DFT results

HSE06@PBE gives AlTaO4 (space group I-4m2) a theoretical bandgap of 4.14 eV.
r2SCAN predicts that tetragonal Lu2Pd2In (space group P4/mbm, No. 127) (remark: doubtful: the k-mesh, or the interpolation on it, may be too coarse) has a density of states within about 0.2 eV of the Fermi energy of 0.521 states/eV per atom.
PBEsol gives a (111) slab of L12 Cu3Pt (d_slab = 8.5 Å) a mean nearest-neighbor separation of 2.560 Å, a distance between the top and bottom atomic planes of the slab of 6.331 Å and a shortest nearest-neighbor distance of 2.543 Å.
LDA predicts that a 2D sheet of 2H-tin(IV) sulfide (4-layer) has a theoretical bandgap of 1.21 eV. In the lab, SnS2 (P-3m1) shows a band gap of 2.27 eV (monolayer).
PBEsol predicts that tetragonal HfTa2C3 (space group I4/mmm, No. 139) has a V/N of 11.3 Å³ per atom.
PBEsol predicts that Si_{As} in tetragonal CsFe2As2 (space group I4/mmm, No. 139) (1/10 substitution) (remark: doubtful) has a lattice volume change on a per-atom basis of 0.358 %.
PBEsol predicts that the (001) surface of MnP (space group Pnma) (11.6 Å film) has a work function Φ of 4.96 eV.
HSE06@PBE predicts that a (11-20) slab of trigonal CdHgS2 (space group P3m1, No. 156) (d_slab = 8.3 Å) has a theoretical bandgap of 2.24 eV.